Simulation summary

Calculations on tetragonal intermetallic ScMo2Al4 (101) (space group No. 139) (d_slab = 12.3 Å) with LDA yield a density of states within about 0.2 eV of the Fermi level of 0.532 states/eV per atom.

Calculations on neutral Sn on the Y site (Sn_Y) in cubic intermetallic Y4Sn3 (space group No. 220) (28 atoms per supercell) with r2SCAN yield a mean outward shift of the defect site's first shell of neighbours of -0.007 Å and a largest shift of a host atom of 0.263 Å.

Calculations on Sn at the In position (Sn_In) in inverse perovskite Sm3InN (on 1 of 8 sublattice sites) with HSE06 yield a net spin moment of the cell of 129.4 μB and a largest spin moment on one atom of 5.216 μB.

Calculations on Te at the S position (Te_S) (site 2 of 5) in trigonal Hf4ZrS5Se5 (space group No. 156) (on 1 of 15 sublattice sites) with MACE-MPA-0+D3(BJ) (machine-learned potential) yield a substitution energy of 1.3 eV.

Calculations on a neutral H interstitial in TlHgInCl6 (space group P312) (27-atom cell) with PBEsol yield a net spin moment of the cell of 1 μB and a largest spin moment on one atom of 0.384 μB.

With HSE06, we obtain for Bi at the Nb position (Bi_Nb) (site 1 of 2) in monoclinic Nb2GeO6 (space group No. 9) (doped with 12.5% bismuth) a calculated widest gap near the Fermi level of 1.529 eV and a calculated gap between filled and empty levels of 1.529 eV.

Calculations on orthorhombic iridium indium oxide IrIn2O6 (001) (space group No. 58) (d_slab = 13.1 Å) with PBEsol yield a work function of 4.9 eV.

Calculations on orthorhombic strontium copper germanide Sr3Cu2Ge3 (001) (space group No. 63) (d_slab = 7.9 Å) with r2SCAN yield a mean distance to the nearest neighbour of 2.680 Å, a distance between the film's outermost nuclei of 5.921 Å and a shortest distance between two atoms of 2.390 Å.

With PET-MAD-S 1.6+D3(BJ) (machine-learned potential), we obtain for Ba3SrPt4Te4 (space group C2/m) a bulk modulus of 65 GPa.

With PBEsol, we obtain for Ru at the Fe position (Ru_Fe) in monoclinic NaFeS2O8 (space group No. 12) (on 1 of 4 sublattice sites) (remark: not the ground state) a net spin moment of the cell of 16 μB and a largest spin moment on one atom of 3.848 μB.

With LDA, we obtain for trigonal titanium tin oxide Ti2SnO6 (11-20) (space group No. 162) (d_slab = 10.0 Å) an electron affinity of 5.6 eV.

Calculations on MoSi2-type Au2Al (100) (d_slab = 11.7 Å) with r2SCAN yield a calculated band gap of 0.0 eV. In the lab, bulk Au2Al (phase not stated) shows a band gap of 0 eV (metallic, no gap).